Simulation summary

* tetragonal SrMoSe4 (space group I41/amd, tetragonal): PBEsol mh* (harmonic average over directions) 1.332 m_0